DFT results

crystal; symmetry; case; theory; result
HfIr3B4; P63/m; -; r2SCAN; E_form -0.56 eV per atom
1T-rhodium ditelluride; -; -; r²SCAN+rVV10; E_form -0.44 eV per atom
Sc2SnO2; I4/mmm; (102) surface; r2SCAN; vacuum work function 3.13 eV
monoclinic Cu2ZnGeTeS3; #8; -; r2SCAN; "ρ 4.96 g/cm³; decomposition energy ΔEd (compound minus competing phases) 52 meV per atom; E_coh per atom 3.46 eV per atom"